Calculated properties

compound; case; method; remark; result
non-crystalline SiO2 bearing 4.1 fluorine atoms per nm²; "etch step (*O)SiF3 + H2O(g) → *OH + SiF3(OH)(g) (H2O breaking the last Si-O back bond; once the site has reacted with 1 HF), at the Si that starts bonded to F at 1.56, F at 1.57, F at 1.57 and O at 1.61 Å, whose 1.61 Å bond breaks, 1.45 nm² cell"; r²SCAN+rVV10; "not checked against measurements; one patch of a glass that a learned potential made; one site of one small amorphous model; the surface is metastable, as it has a lower form"; "reactant adsorption energy (negative if bound) -0.36 eV; net energy change from isolated reactants to isolated products 0.15 eV; E(separated products) − E(separated reactants) at the best site found 0.09 eV; final-state energy relative to the separated reactants (products still adsorbed) -0.53 eV; desorption energy of the gas-phase product 0.68 eV"
Ge(110) surface with its remaining dangling bonds terminated by H; reaction GeCl4(g) → GeCl3* + Cl* (dissociative adsorption) at two bonded surface atoms (bare Ge and bare Ge), 1.36 nm² cell; HSE06-D3(BJ)//r²SCAN+rVV10; not checked against measurements; "adsorption energy before reaction (negative if bound) -0.55 eV; reaction energy from separated reactants to product -2.47 eV"
clean Si0.5Ge0.5(001)-(2×1) surface, pseudomorphically strained to Si (−2.0% strain); reaction Si2H6(g) → Si2H5* + H* (dissociative adsorption) at the two atoms of one dimer (bare Ge and bare Ge), 2.36 nm² cell; HSE06-D3(BJ)//r²SCAN+rVV10; "not checked against measurements; one random arrangement of the alloy"; "adsorption energy before reaction (negative if bound) -0.83 eV; reaction energy from separated reactants to product -2.06 eV"
β-Si3N4(0001) with 6.0 NH2 and 6.0 NH per nm²; reaction N-H* + SiH2Cl2 → N-SiHCl2* + H2 (first ligand exchange), 1.50 nm² cell; HSE06-D3(BJ)//r²SCAN+rVV10 with a ωB97M-V cluster correction; not checked against measurements; reactant adsorption energy (negative if bound) -0.64 eV
otherwise Cl-covered Si(001)-2×1; reaction SiH4(g) → SiH3* + H* (dissociative adsorption) at the two atoms of one dimer (bare Si and bare Si), 2.36 nm² cell; RPBE//r²SCAN+rVV10; not checked against measurements; "adsorption energy before reaction (negative if bound) -0.02 eV; reaction energy from separated reactants to product -1.68 eV"
hydroxylated monoclinic HfO2(001), with 7.6 bridging OH per nm²; reaction O-H* + AlMe3 → O-AlMe2* + CH4 (first ligand exchange), 1.06 nm² cell; HSE06-D3(BJ)//r²SCAN+rVV10; not checked against measurements; "reactant adsorption energy (negative if bound) -1.90 eV; net energy change from isolated reactants to isolated products -2.43 eV; reaction energy at the best site found, after byproduct desorption and relative to the separated reactants -3.31 eV; energy change on going from infinitely separated reactants to surface-bound products, before any desorb -2.72 eV; desorption energy of the gas-phase product 0.29 eV"
4H-SiC(0001) with all other sites capped by H; reaction SiCl2(g) + CH3* → CH2(SiHCl2)* (insertion in a surface bond) at a surface Si atom, a neighbouring Si bears H, 0.98 nm² cell; RPBE//r²SCAN+rVV10; not checked against measurements; "adsorption energy before reaction (negative if bound) 0.16 eV; reaction energy from separated reactants to product -0.77 eV"
unpassivated clean InP(110) surface; "reaction Mg(C5H5)2(g) → MgC5H5* + C5H5* (dissociative adsorption; MgC5H5 goes to the In atom and C5H5 to the P atom) at two top atoms that surface each other across a trough (bare In and bare P), 1.47 nm² cell"; RPBE//r²SCAN+rVV10; not checked against measurements; "adsorption energy before reaction (negative if bound) 0.22 eV; reaction energy from separated reactants to product 1.66 eV"
bare bixbyite-type In2O3(111); ligand transfer O* + BF3 → O-BF2* + F*, which hands F to a top In atom (originally bonded to 5 O), 1.78 nm² cell; RPBE//r²SCAN+rVV10; not checked against measurements; adsorption energy before reaction (negative if bound) -0.83 eV
AlN(10-10), with one OH on each top Al and one H on each top N; reaction O-H* + SiMe3(NMe2) → O-SiMe3* + HNMe2 (first ligand exchange), 0.93 nm² cell; r²SCAN+rVV10; not checked against measurements; "adsorption energy before reaction (negative if bound) -0.75 eV; E(separated products) − E(separated reactants) -0.94 eV; reaction energy excluding product desorption (separated reactants to adsorbed products) -1.24 eV; desorption energy of the gaseous product 0.31 eV"
bare C54-TiSi2(001); etch step NF3(g) → 3 F (each on 1 Ti) + N (on 2 Si and 1 Ti) (NF3 breaking its N-F bond), 1.57 nm² cell; RPBE//r²SCAN+rVV10; "not checked against measurements; the surface is metastable, as it has a lower form"; adsorption energy before reaction (negative if bound) 0.08 eV
bare anatase TiO2(101) slab; etch step ClF3(g) → ClF2 (on 1 O) + F (on 1 Ti) (ClF3 breaking its Cl-F bond), 1.16 nm² cell; r²SCAN+rVV10; not checked against measurements; "reactant adsorption energy (negative if bound) -1.22 eV; product energy relative to the separated reactants -1.38 eV"